crystal & symmetry & case & theory & remark & result \\
\hline
Os & P63/mmc & Ag migration by the vacancy mechanism, on Os's site, paired with a vacancy of Os & optB86b-vdW on r2SCAN geometries & not checked against measurements & migration barrier (within the (001) plane) 3.05 eV; upper bound on the migration barrier (in all three dimensions) 3.21 eV; top of the highest hop in which the guest moves (above the lowest guest-vacancy pair) 1.53 eV; solute-vacancy binding energy (positive if they attract) 0.52 eV \\
N on Si's site with added H near the interface of SiO2 on Si0.75Ge0.25(001) strained to Si & - & 2.4 Å into the Si0.75Ge0.25 from interface 1 & HISS & one site in one model; shallow levels aren't counted; includes a wider rearrangement of the stack & stable charge with the Fermi level at the VBM of Si0.75Ge0.25 1 e; stable charge with the Fermi level at the CBM of Si0.75Ge0.25 -1 e \\
cubic yttrium sesquioxide & Ia-3 & Bi(Y), in its lowest form at each charge & HSE & not checked against measurements & change in formation energy at a hydrostatic volume change of -1.5% (charge +2, Fermi level at the valence band top) -36 meV; change in formation energy at a hydrostatic volume change of +1.5% (charge +2, Fermi level at the valence band top) 31 meV; change in formation energy at -2% biaxial strain in the (001) plane in the most favourable orientation (charge +2, Fermi level at the valence band top) 14 meV; change in formation energy at +2% biaxial strain in the (001) plane in the most favourable orientation (charge +2, Fermi level at the valence band top) 152 meV; change in formation energy at -1% strain under uniaxial stress along [110] in the most favourable orientation (charge +2, Fermi level at the valence band top) -9 meV; change in formation energy at +1% strain under uniaxial stress along [110] in the most favourable orientation (charge +2, Fermi level at the valence band top) 15 meV \\
bare Ir(111) surface & - & band of the symmetric C-H stretch of CH3 bonded to Pt (3 modes per cell) at the reacting site after the step Pt(MeCp)Me3 → C9H15Pt* + H* (Pt(MeCp)Me3 dissociates at a C-H bond of the ring's methyl), 1.0 nm² cell & GGA-PBEsol & such values missed their lab check in r2SCAN+rVV10; the product may have lower forms & harmonic wavenumber (intensity-weighted mean) 2943 cm-1 \\
Se-doped In2O3 (Ia-3, 9.5×10²⁰ cm⁻³, 2.08% of O sites substituted) & - & periodic array of neutral dopants, at the undoped r2SCAN lattice, no spin-orbit coupling & r²SCAN & not checked against measurements & shift on doping of the lowest level into which the valence band edge splits -0.068 eV; spectral weight of the lowest level into which the valence band edge splits 24 %; shift on doping of the second-lowest level into which the valence band edge splits 0.004 eV; spectral weight of the second-lowest level into which the valence band edge splits 62 % \\
wurtzite aluminium nitride & P63mc & Ta(Al), charge -1, spin 3/2, about Cs symmetry, nucleus: Al with 4 N at 1.86 to 1.95 Å, 2.93 Å from the atom with the most spin, mean of 2 alike & PBEsol on HSE06 geometries & sensitive to the k-mesh; the isotropic part lacks core polarization & isotropic ²⁷Al hyperfine coupling a 6.14 MHz; axial ²⁷Al hyperfine coupling b (A∥ = a + 2b) 2.36 MHz \\
pristine Co(0001) & - & C atom (bonded to 3 H and C) of intact adsorbed BuSH, coverage 1.19 per nm² & PBEsol ΔSCF on r2SCAN+rVV10 geometries & not checked against measurements; at best metastable, as a reacted form is lower; the hole is probably overscreened in this small cell & core-level C 1s binding-energy shift (relative to C bonded to 3 H and C in gaseous BuSH, after adding the adsorbate-free surface's work function) -0.76 eV \\
near-interface Si dangling bond with two O and one Si back-bonds at SiO2 on Si(110) & - & 1.4 Å into the amorphous SiO2 from interface 1, total charge 0, reaction: Si-F + H2O → Si-OH + HF & HSE & one path at one site in one model; a route with other bond changes is lower; the products have a lower arrangement; not checked against measurements & reverse barrier 0.75 eV \\
β-Si3N4(0001) (6.0 OH/nm², 6.0 NH/nm²) after uptake of 2.7 HF/nm² & - & 1.50 nm² cell & r2SCAN+rVV10 & a rebuilt layer, which a real surface needn't reach; the starting surface has a lower form & mean Bader charge before the modification (lifted surface N bonded to 2 H of the added atoms) -2.01 e; mean Bader charge after the modification (lifted surface N bonded to 2 H of the added atoms) -1.10 e \\
amorphous In-Ga-O with In:Ga = 1:5 & - & 12 In atoms, defect-free, quenched sample 5 & HSE06 on r2SCAN geometries & such values missed their lab check, which had only other elements; a learned potential made the glass & mean size of the quadrupole coupling C_Q of ¹¹⁵In (over all) 255 MHz; mean size of the quadrupole coupling C_Q of ¹¹⁵In (over the 5 bonded to 5 O) 235 MHz; mean size of the quadrupole coupling C_Q of ¹¹⁵In (over the 7 bonded to 6 O) 269 MHz \\
interstitial H atom close to the interface between SiO2 and 4H-SiC(1-100) & - & 1.7 Å into the amorphous SiO2 from interface 1, bonded to 1 O at charge +1, bonded to 1 O at charge -1 & HSE & one site in one model; shallow levels aren't counted; its rebonding leaves an atom further out short of a bond; involves a charge that breaks a bond of the interface's own; the H stays a proton, with its electrons on the stack's own atoms & stable charge with the Fermi level at the VBM of 4H-SiC 1 e; stable charge with the Fermi level at the CBM of 4H-SiC -1 e \\
freestanding (100)-oriented Hf0.5Zr0.5O2 thin film 6 cation layers thick, cut from the ferroelectric orthorhombic Pca2_1 phase & - & polar axis c, Hf and Zr in alternate planes, with 2 H2O taken up on each face per 26 Å² cell & r2SCAN+rVV10 & not checked against measurements & energy relative to the bulk monoclinic (P21/c) phase and free H2O at 0 K 20.4 meV per cation \\
beta-Ga2O3 & C2/m & Pb on Ga's site, octahedral Ga site, charge +1 & HSE06 (partly with r2SCAN force constants) + T-matrix & not checked against measurements; the defect's scattering is probably a little low; a charged defect's resonance can depend on the cell's size & lowest resonant phonon-scattering frequency (sharp or broad, from the scattering phase shifts) 2.3 THz \\
H2O2* → 2 OH* on O-precovered Mo(110) (10.7 O/nm²) & - & 1.12 nm² cell & harmonic transition-state theory on r2SCAN+rVV10//rev-vdW-DF2 & the same calculation in rev-vdW-DF2 missed its lab check on clean surfaces' barriers; the layer has a lower arrangement that the search missed; any barrier to entering the layer is left out; no saddle, as the path falls straight to the products & log10 of the reaction probability per collision from the gas (300 °C, if the layer doesn't block it) 0.0 \\
H-terminated Ge(100)-(2×1), one H per dimer atom & - & etch step (*Ge)2(*GeH)GeCl + Cl(g) → (*Ge)2GeCl2 + *GeH• (Cl• breaking the Ge-Ge dimer bond), 1.28 nm² cell & r2SCAN+rVV10 & its electronic state is in doubt; the etchant has already bound at the start; the saddle may be that of another motion & zero-point correction to the activation barrier (from the start of the path) -0.01 eV \\
zinc-blende gallium monoarsenide & F-43m & O(As)–Zn(Ga), charge 0, C3v symmetry, local vibrational mode: the 2nd highest of 2 & r²SCAN & may lie within the host's longitudinal optical band & share of the mode's kinetic energy (on the defect's O) 0.44; share of the mode's kinetic energy (on a Ga 2.02 Å from the defect's O, the highest in share of 3 such) 0.07; share of the mode's kinetic energy (on a Ga 2.02 Å from the defect's O, the 2nd highest in share of 3 such) 0.07; share of the mode's kinetic energy (on a Ga 2.02 Å from the defect's O, the 3rd highest in share of 3 such) 0.07; angle of the motion from a ⟨111⟩ direction (for the defect's O) 0 degrees \\
zinc blende ZnO co-doped with 16.7% Li and 16.7% Sc on the cation sites & - & stress-free, one quasi-random Zn32Li8Sc8O48 cell & r2SCAN+rVV10 & - & effective coordination number of O 4.0; mean bond length of O 1.972 Å \\
gas-phase reaction InCl3 + CH3CH2OH → In(CH3CH2O)Cl2 + HCl & - & - & collision-limit rate theory on PBE0-D3(BJ)//ωB97X-D3(BJ) & the same calculation in ωB97M-V missed its lab check on rates; no saddle was found, and the real rate may be far lower & log10 of an upper bound on the rate constant in cm³ molecule⁻¹ s⁻¹ (100 °C, high-pressure limit) -21.0; log10 of an upper bound on the rate constant in cm³ molecule⁻¹ s⁻¹ (200 °C, high-pressure limit) -18.7; log10 of an upper bound on the rate constant in cm³ molecule⁻¹ s⁻¹ (300 °C, high-pressure limit) -17.2; log10 of an upper bound on the rate constant in cm³ molecule⁻¹ s⁻¹ (400 °C, high-pressure limit) -16.1 \\
monoclinic (P21/c) ZrO2 with Y on 3.12% and Gd on 3.12% of cation sites and compensating vacancies on 1.56% of O sites & - & stress-free, one quasi-random Zr30YGdO63 cell & LDA & not checked against measurements & mean optical permittivity 5.19 \\
freestanding (010)-oriented ZrO2 thin film 6 cation layers thick, cut from the ferroelectric orthorhombic Pca2_1 phase & - & polar axis c, bare & one-shot HSE06 on r2SCAN+rVV10 orbitals and geometries & not checked against measurements; it may have no barrier to the lower form; only metastable & surface energy (mean of both faces) 1.7 J/m2; energy relative to the bulk monoclinic (P21/c) phase 550.0 meV per cation \\
monoclinic (P21/c) HfO2 with La on 12.5% of the cation sites and compensating vacancies on 3.12% of the O sites, with the dopants filling adjacent cation planes in turn, normal to the polar phase's a axis & - & stress-free, Hf28La4O62 cell & r2SCAN+rVV10 & not checked against measurements & mean optical permittivity 4.54 \\
amorphous Ga-Zn-O with Ga:Zn = 1:2 & - & Ga atom (bonded to 5 O at 1.87 to 2.04 Å), defect-free, quenched sample 4 & HSE06 on r2SCAN geometries & such values missed their lab check; a learned potential made the glass & quadrupole coupling C_Q of ⁷¹Ga -7.9 MHz \\
a-InGaZnO4 obtained at a quenching rate of 3 K ps⁻¹ & - & O atom (bonded to 2 Ga and 1 Zn; 2.46 Å from the defect) at interstitial H (charge -1; as H on metal; nearest metals Zn at 1.6 Å, Ga at 1.7 Å, Zn at 3.0 Å, Ga at 3.2 Å and In at 3.3 Å) & HSE06 on r2SCAN geometries & such values missed their lab check; a learned potential made the glass; usually not the lowest form at this charge & quadrupole coupling C_Q of ¹⁷O -4.52 MHz \\
reaction Ru(EtCp)(dmpd)* → Ru(CH3C(CH2)CHC(CH2)CH2)(EtCp)* + H* on Ru(10-15) precovered with 5.9 O per nm² & - & 1.69 nm² cell, dmpd: 2,4-dimethylpentadienyl & optB88-vdW//rev-vdW-DF2 & the same calculation in rev-vdW-DF2 missed its lab check on clean surfaces' barriers; the layer rearranges into a higher form than its reference, and a lower one may exist; the search may have missed a lower arrangement of the layer & activation barrier from the adsorbed reactant 1.02 eV; energy of the transition state relative to the gas-phase reactant -2.34 eV \\
monoclinic hafnium(IV) oxide & - & Si(Hf)–Cu(i), charge 0, spin 1/2, about C1 symmetry, nucleus: Hf with 7 O at 2.04 to 2.24 Å, 5.13 Å from the atom with the most spin & HSE & hardly checked against measurements for such a metal; the isotropic part lacks core polarization & isotropic ¹⁷⁷Hf hyperfine coupling a 7.04 MHz; axial ¹⁷⁷Hf hyperfine coupling b (A∥ = a + 2b) 0.57 MHz \\
the reaction Si2H6* → 2 SiH3* on Si-terminated C54-TiSi2(111) precovered with 15.4 F per nm² & - & 1.36 nm² cell & harmonic transition-state theory on optB88-vdW//rev-vdW-DF2 & the same calculation in rev-vdW-DF2 missed its lab check on clean surfaces' barriers; the surface itself rearranges; the layer rearranges into a lower form than its reference; it may split as it lands; the layer has a lower arrangement that the search missed; counts from the reactant's rearranged layer; the top may be too high, as its layer is in a higher form than the reactant's; may include a further rebuilding of the surface; only an estimate, as no saddle converged & log10 of the forward rate constant in s⁻¹ (200 °C) -19.0; log10 of the forward rate constant in s⁻¹ (300 °C) -13.4; log10 of the forward rate constant in s⁻¹ (400 °C) -9.4 \\
4H-carborundum & P63mc & B(C)–Sc(Si), 4H polytype, charge -1, spin 1/2, on the hexagonal site of C and the quasi-cubic site of Si, about Cs symmetry, nucleus: Sc with 3 C at 2.11 to 2.15 Å and 1 B at 2.15 Å, part of the defect, 2.15 Å from the atom with the most spin & HSE & - & net spin on the atom (in its Voronoi cell) 0.197 electrons; net s spin on the atom (in its PAW sphere) 0.021 electrons; net p spin on the atom (in its PAW sphere) 0.035 electrons; net d spin on the atom (in its PAW sphere) 0.184 electrons \\
gas-phase dissociative ionization e⁻ + TiCl3(hfac) → TiCl3⁺ + hfac + 2 e⁻ & - & hfac: hexafluoroacetylacetonato & r2SCAN-D4//ωB97X-D3(BJ) & not checked against measurements & thermochemical threshold energy at 0 K 12.69 eV \\
pristine W(110) & - & ordered monolayer of the thiol C7H8S (R-SH → RS* + ½ H2, R = benzyl), 4.04 molecules per nm², 2 per cell & rev-vdW-DF2 & this kind of calculation missed its lab check & monolayer thickness (from the uncoated surface's top atom to the molecules', not counting H) 5.5 Å \\
pristine Pt(111) & - & surface Pt atom (bonded to 9 Pt, and to C of the adsorbate; 0.2 Å above the adsorbate-free surface's top heavy atom; one of 6 alike) beside reacted dicobalt hexacarbonyl tert-butylacetylene (split into C12H9Co2O6 (on Pt) and H (on Pt)), coverage 0.94 per nm² & r2SCAN ΔSCF on r2SCAN+rVV10 geometries & its lab check passed, but had no case like this; other products may be lower & core-level Pt 4f7/2 binding energy (from the Fermi level, calibrated to one measured line) 71.57 eV; core-level Pt 4f7/2 binding-energy shift (relative to the substrate's own line) 0.50 eV; initial-state part of the Pt 4f7/2 shift (relative to the substrate's own line) 0.14 eV; final-state (screening) part of the Pt 4f7/2 shift (relative to the substrate's own line) 0.36 eV \\
alpha-aluminum(III) oxide & - & Ca(Al)–Cu(i), charge +2, spin 1, about C1 symmetry, nucleus: O with 4 Al at 1.90 to 2.14 Å and 1 Cu at 1.92 Å, 1.92 Å from the atom with the most spin & DD-PBE0 on HSE06 geometries & - & isotropic ¹⁷O hyperfine coupling a -20.0 MHz; axial ¹⁷O hyperfine coupling b (A∥ = a + 2b) -14.1 MHz; quadrupole coupling eQVzz/h of ¹⁷O -3.07 MHz; net spin on the atom (in its Voronoi cell) 0.144 electrons \\
gas-phase dissociative ionization e⁻ + Se(NEt2)(OH) → Se(OH)⁺ + NEt2 + 2 e⁻ & - & - & PBE0-D3(BJ)//ωB97X-D3(BJ) & not checked against measurements & thermochemical threshold energy at 0 K 11.25 eV \\